First-principles data

Formula	Space group	Method	Driving force (−ΔE) for reaction with solid Si [eV per Si atom]
trigonal Sr5Nb4O15	P-3c1, #165	r²SCANh	1.48